Simulation summary

Task: estimate the harmonic transition-state theory on RPBE//rev-vdW-DF2 result for the reaction CH2* + O* → CH* + OH* on Ir(211).
Answer: log10 of the forward rate constant in s⁻¹ at 200 °C, per site at unit coverages -6.3, log10 of the forward rate constant in s⁻¹ at 300 °C, per site at unit coverages -3.0, log10 of the forward rate constant in s⁻¹ at 400 °C, per site at unit coverages -0.7 and log10 kb (s⁻¹ per site, unit coverages) at 300 °C -2.6

Q: What does harmonic transition-state theory on rev-vdW-DF2 give for the reaction Ru(Me-amd)2(CO)2* → Ru(CH3NC(CH3)NCH2)(Me-amd)(CO)2* + H* on Ru(0001) precovered with 5.0 O per nm² (1.59 nm² cell, Me-amd: N,N'-dimethylacetamidinate) (remark: this method missed its lab check on clean surfaces' barriers; may be too fast, as any rise to the separated fragments isn't counted)?
A: The log10 k_fwd (s⁻¹) at 200 °C is 6.7, the log10 k_fwd (s⁻¹) at 300 °C is 7.9, the log10 k_fwd (s⁻¹) at 400 °C is 8.7 and the common logarithm of the reaction probability per surface collision from the gas phase at 300 °C, layer blocking not included is 0.0.

Q: What does harmonic transition-state theory on optB88-vdW//rev-vdW-DF2 give for the reaction Ta((CH3)3CN)* → Ta(CH3C(CH2)(CH3)N)* + H* on N-terminated ε-TaN(10-11) (remark: the same calculation in rev-vdW-DF2 missed its lab check on barriers)?
A: The log10 k_fwd (s⁻¹) at 200 °C is 9.3, the log10 k_fwd (s⁻¹) at 300 °C is 9.9, the log10 k_fwd (s⁻¹) at 400 °C is 10.3 and the log10 kb (s⁻¹ per site, unit coverages) at 300 °C is 1.6.

Task: estimate the harmonic transition-state theory on r2SCAN+rVV10//rev-vdW-DF2 result for the reaction SiO* → O* + Si* on Si-terminated TaSi2(10-12) (remark: the same calculation in rev-vdW-DF2 missed its lab check on barriers).
Answer: log10 k_fwd (s⁻¹) at 200 °C 7.8, log10 k_fwd (s⁻¹) at 300 °C 8.7, log10 k_fwd (s⁻¹) at 400 °C 9.3 and reactive sticking coefficient at 300 °C (log10) 0.0

Q: What does harmonic transition-state theory on RPBE//rev-vdW-DF2 give for the conversion of adsorbed CH3C(C)O and adsorbed oxygen into adsorbed CH2C(C)O and adsorbed OH on Mo(110)?
A: The log10 of the forward rate constant in s⁻¹ at 200 °C, per site at unit coverages is -3.8, the log10 of the forward rate constant in s⁻¹ at 300 °C, per site at unit coverages is -1.0, the log10 of the forward rate constant in s⁻¹ at 400 °C, per site at unit coverages is 1.0 and the log10 kb (s⁻¹ per site, unit coverages) at 300 °C is 8.6.

Task: estimate the harmonic transition-state theory on r2SCAN+rVV10//rev-vdW-DF2 result for the reaction Rh(EtCp)* + O* → Rh* + cyclo[C(CH2CH3)(O)CHCHCHCH]* on Rh(111) (remark: the same calculation in rev-vdW-DF2 missed its lab check on barriers; the saddle is only one stage's, and another may be higher; a much lower path may exist; DFT didn't follow the whole path; the slab's lower magnetic state isn't used).
Answer: log10 of the forward rate constant in s⁻¹ at 200 °C, per site at unit coverages -7.9, log10 of the forward rate constant in s⁻¹ at 300 °C, per site at unit coverages -4.5, log10 of the forward rate constant in s⁻¹ at 400 °C, per site at unit coverages -2.0 and log10 kb (s⁻¹ per site, unit coverages) at 300 °C 7.6

Q: What does harmonic transition-state theory on optB88-vdW//rev-vdW-DF2 give for the reaction SiF3N(CH3)2* → N(CH3)2* + SiF3* on Si-terminated C49-TiSi2(021) (axes a < c < b) (remark: the same calculation in rev-vdW-DF2 missed its lab check on barriers; DFT didn't follow the whole path)?
A: The log10 k_fwd (s⁻¹) at 200 °C is 2.8, the log10 k_fwd (s⁻¹) at 300 °C is 4.1, the log10 k_fwd (s⁻¹) at 400 °C is 5.1, the log10 kb (s⁻¹ per site, unit coverages) at 300 °C is -0.5 and the reactive sticking coefficient at 300 °C (log10) is -7.9.

Task: estimate the harmonic transition-state theory on r2SCAN+rVV10//rev-vdW-DF2 result for the conversion of adsorbed CH2 and adsorbed oxygen into adsorbed CH and adsorbed OH on Co(0001) (remark: the same calculation in rev-vdW-DF2 missed its lab check on barriers).
Answer: log10 of the forward rate constant in s⁻¹ at 200 °C, per site at unit coverages 2.8, log10 of the forward rate constant in s⁻¹ at 300 °C, per site at unit coverages 4.6, log10 of the forward rate constant in s⁻¹ at 400 °C, per site at unit coverages 5.9 and log10 kb (s⁻¹ per site, unit coverages) at 300 °C 3.8